Simulation summary

T-YTaO4 (I41/a), O vacancy by r²SCAN with HSE06 band edges (remark: further charges may be stable) → full width at half maximum of the emission band at room temperature for hole capture at charge +1 0.70 eV
orthorhombic Cs₃AsS₄ (Pnma, #62), chlorine on the sulfur site, crystallographic site 4c, frac. coords. [0.21, 0.25, 0.75] by r²SCAN+rVV10 with HSE06 band edges → PL FWHM (300 K, electron capture, initial charge +1) 0.61 eV
tetragonal BaSm₂PtO₅ (P4/mbm, #127), platinum-on-barium antisite defect by r²SCAN with HSE06 band edges → full width at half maximum of the emission band at room temperature for hole capture at charge -2 0.40 eV
orthorhombic MgSO₄ (Cmcm, #63), magnesium interstitial by r²SCAN with HSE06 band edges (remark: further charges may be stable) → full width at half maximum of the emission band at room temperature for hole capture at charge 0 0.90 eV
hexagonal YF₃ (P6₃/m, #176), hafnium on the yttrium site by r²SCAN with HSE06 band edges → full width at half maximum of the emission band at room temperature for hole capture at charge 0 0.83 eV
clinoenstatite (MgSiO₃), silicon-on-magnesium antisite defect, Wyck. 4e, frac. coords [0.24, 0.01, 0.46] by DD-RSH-CAM (remark: further charges may be stable) → full width at half maximum of the emission band at room temperature for hole capture at charge +1 1.07 eV
monoclinic Sr₂Ge₃O₈ (C2/m, #12), nitrogen on the oxygen site, 4i site at (0.09, 0, 0.4) by r²SCAN with HSE06 band edges → PL FWHM (300 K, electron capture, initial charge 0) 0.69 eV
InSiTe3 (C2/m), Te vacancy, site 4i at 0.25 0 0.26 by r²SCAN+rVV10 with HSE06 band edges → PL FWHM (300 K, electron capture, initial charge +1) 0.35 eV
orthorhombic SrSi₆N₈ (Imm2, #44), phosphorus on the nitrogen site, crystallographic site 4c, frac. coords. [0.21, 0, 0.56] by r²SCAN with HSE06 band edges → PL FWHM (300 K, electron capture, initial charge +1) 0.58 eV
HfV2O7 (Pa-3), F on O's site, site 24d at 0.06 0.7 0.41 by r²SCAN with HSE06 band edges (remark: further charges may be stable) → full width at half maximum of the emission band at room temperature for hole capture at charge 0 0.73 eV
wurtzite AlN (P63mc), Hf on Al's site by hybrid DFT (HSE06) (remark: further charges may be stable) → full width at half maximum of the emission band at room temperature for hole capture at charge 0 0.67 eV
delafossite AgScO2 (R-3m), interstitial H by r²SCAN with HSE06 band edges → full width at half maximum of the emission band at room temperature for hole capture at charge -1 0.40 eV
monoclinic ScAl₇N₈ (Cm, #8), aluminum vacancy, site 2a: 0.51 0 0.01 by hybrid DFT (HSE06) (remark: further charges may be stable) → PL FWHM (300 K, electron capture, initial charge -2) 0.55 eV
LiNbO3-type ZnSnO₃, oxygen interstitial by r²SCAN with HSE06 band edges → PL FWHM (300 K, electron capture, initial charge +1) 0.67 eV
cubic Sr₆TiO₈ (Fm3̄m, #225), chlorine on the oxygen site, Wyck. 24e, frac. coords [0.2, 0, 0] by r²SCAN with HSE06 band edges (remark: further charges may be stable) → full width at half maximum of the emission band at room temperature for hole capture at charge 0 0.71 eV
CaMg2As2 (P-3m1), interstitial As by r²SCAN with HSE06 band edges (remark: further charges may be stable) → PL FWHM (300 K, electron capture, initial charge +1) 0.34 eV